Simulation summary

r2SCAN on r2SCAN+rVV10 geometries run on pristine aluminum (111) substrate, surface Al atom (bonded to 9 Al, and to O of the adsorbate; 0.1 Å above the adsorbate-free surface's top heavy atom; one of 2 alike) beside reacted CO2 (split into O (on Al) and CO (on Al)), adsorption density 0.91 nm⁻² (remark: other products may be lower) finished: Bader charge of Al (ground state) = 0.69 e, Bader charge of Al (with the core hole, counting its charge) = -0.51 e